Computed values

formula; space group; functional; remark; total magnetic moment per atom [Bohr magnetons per atom]
Bi2MnTe4 (manganese bismuth telluride); R-3m, No. 166; BLYP; "it relaxed far from the starting structure; in its own antiferromagnetic order"; 0.00
TbFeO3; Pnma; DFT (LDA); 4f moments left out; 0.20
orthorhombic iron disilicide; -; revPBE+D3; -; 0.00
chromium germanium carbide MAX phase; P6_3/mmc, No. 194; revPBE; in its own antiferromagnetic order; 0.00